| compound | case | theory | remark | calculated band gap at Γ for a periodic sheet of 94 atoms [eV] |
|---|---|---|---|---|
| one Cl2 molecule on free-standing monolayer h-BN with a ten-atom hole (two fused rings) whose 8 rim atoms each carry one H | the relaxed defect's two sides differ, and one is called the upper, in its physisorption well on the upper side | r2SCAN+rVV10 | the molecule can also react with the sheet | 2.57 |